Q: What does RPBE give for Te diffusion along the Σ5(210)[001] STGB in fcc Ag (remark: the same calculation in r2SCAN missed its lab check)?
A: The substitutional tellurium energy relative to the most stable tellurium state there is 0.00 eV, the energy of the Te_Ag–V_Ag pair relative to the most stable Te state there is 0.09 eV and the energy difference between the Te interstitial or interstitialcy and the most stable state of Te there is 0.22 eV.